DFT results

| Crystal | Case | Functional | Closest H···N hydrogen-bonding contact, surface O-H as donor [angstrom] | Maximum change in Si–N bond length upon adsorption [angstrom] | Maximum change in C–N bond length upon adsorption [angstrom] |
|---|---|---|---|---|---|
| SiH(NMe2)3 adsorbed on α-quartz SiO2(0001) with 9.7 geminal silanols per nm² | coverage 0.70 per nm², intact | r²SCAN+rVV10 | 1.67 | 0.050 | 0.023 |